{"formula": "4-cation-layer (10-10) free-standing slab of La2O3 in the hexagonal P-3m1 phase", "case": "indices based on a 3.9 × 3.9 × 6.1 Å unit cell, 2×1 supercell, coverage of 5 H2O per 48 Å² on each side", "xc": "r2SCAN+rVV10", "remark": "not checked against measurements", "ΔE vs. bulk hexagonal (P-3m1) plus isolated H2O at 0 K [meV per cation]": -426.6}